First-principles data

compound; case; theory; remark; energy difference from the polar Pca2_1 phase, E − E(Pca2_1) [meV per formula unit]
Sc-W co-doped Pbcn HfO2 (12.5 cat.% Sc, 6.25 cat.% W); zero stress, one Hf26Sc4W2O64 special quasirandom structure (SQS); LDA; not checked against measurements; 89.8
antipolar orthorhombic (Pbca) Hf0.5Zr0.5O2 co-doped with 6.25 cat.% Ba and 12.5 cat.% Ta; zero stress, one Hf13Zr13Ta4Ba2O64 special quasirandom structure (SQS); r2SCAN+rVV10; not checked against measurements; -19.1